Calculated properties

We ran r2SCAN on Al substituting for Cu in CuPbF6 [P-1] (1 in 4) and found that its calculated largest spacing between adjacent energy levels near the Fermi level is 0.290 eV and its calculated gap between the highest occupied and lowest unoccupied levels is 0.213 eV.
When magnesium copper gallium selenide (Mg2CuGaSe4) [I-42m, No. 121] is calculated with HISS, the calculated largest spacing between adjacent energy levels near the Fermi level is 2.718 eV and the calculated gap between the highest occupied and lowest unoccupied levels is 2.718 eV.